DFT results

Task: estimate the r²SCAN+U result for Mn2Mo3O8 (P63mc).
Answer: magnetization M 0.00 Bohr magnetons per atom

Task: estimate the r2SCAN result for BaMg2Te3 (P-3m1).
Answer: magnetization M 0.00 Bohr magnetons per atom

Task: estimate the PBEsol result for tetragonal CrGa8Ti4Zn3 (P4/mmm, #123) (remark: the magnetic order is undecided).
Answer: magnetization M 0.00 Bohr magnetons per atom

Q: What does r²SCAN+rVV10 give for Fe3Sb2 (P-6m2)?
A: The magnetization M is 1.50 Bohr magnetons per atom.

Task: estimate the r²SCAN+U result for ScWO3 (R-3).
Answer: magnetization M 0.00 Bohr magnetons per atom

Q: What does r2SCAN give for trigonal InMoO (P-3, #147)?
A: The magnetization M is 0.00 Bohr magnetons per atom.

Task: estimate the r2SCAN result for trigonal Li3Te2 (P-3m1, #164).
Answer: magnetization M 0.00 Bohr magnetons per atom

Q: What does r²SCAN+rVV10 give for orthorhombic NbTe5 (Cmcm, #63)?
A: The magnetization M is 0.00 Bohr magnetons per atom.

Task: estimate the r²SCAN+rVV10 result for orthorhombic HfLaO (Pmma, #51).
Answer: magnetization M 0.00 Bohr magnetons per atom

Task: estimate the r2SCAN result for monoclinic Ca2Cu5N3 (P21/m, #11).
Answer: magnetization M 0.00 Bohr magnetons per atom

Q: What does r2SCAN give for La5Al11 (Imm2)?
A: The magnetization M is 0.00 Bohr magnetons per atom.

Q: What does r²SCAN+rVV10 give for triclinic Au2ISb (P-1, #2)?
A: The magnetization M is 0.00 Bohr magnetons per atom.

Task: estimate the r²SCAN+rVV10 result for trigonal Cr2Se5W (P-3, #147) (remark: the magnetic order is undecided).
Answer: magnetization M 0.75 Bohr magnetons per atom

Task: estimate the r²SCAN+rVV10 result for tetragonal Be2MgTe5Zn2 (I-42d, #122).
Answer: magnetization M 0.00 Bohr magnetons per atom

Task: estimate the r2SCAN result for ScNi2 (Fd-3m).
Answer: magnetization M 0.00 Bohr magnetons per atom

Task: estimate the r²SCAN+U result for orthorhombic Mo2NaO15P3RhTl (Pmn21, #31).
Answer: magnetization M 0.00 Bohr magnetons per atom

Q: What does r2SCAN give for orthorhombic O5RuSr3 (Immm, #71)?
A: The magnetization M is 0.00 Bohr magnetons per atom.

Q: What does r2SCAN give for triclinic FeSc2 (P-1, #2) (remark: the magnetic order is undecided)?
A: The magnetization M is 0.00 Bohr magnetons per atom.

Task: estimate the r²SCAN0 result for monoclinic BPO4 (boron orthophosphate) (Pc, #7).
Answer: magnetization M 0.00 Bohr magnetons per atom

Task: estimate the r²SCAN+U+rVV10 result for rhombohedral BiCuNi2O6 (R-3, #148).
Answer: magnetization M 0.00 Bohr magnetons per atom

Task: estimate the r2SCAN result for orthorhombic BaCrS3 (P212121, #19) (remark: the magnetic order is undecided).
Answer: magnetization M 0.40 Bohr magnetons per atom

Q: What does r2SCAN give for hexagonal AcCrGe3 (P63/mmc, #194)?
A: The magnetization M is 0.00 Bohr magnetons per atom.

Q: What does optB86b-vdW give for orthorhombic ClCuTe (Ibca, #73)?
A: The magnetization M is 0.00 Bohr magnetons per atom.

Task: estimate the r²SCAN+U result for Fe23O33 (C2/m).
Answer: magnetization M 0.00 Bohr magnetons per atom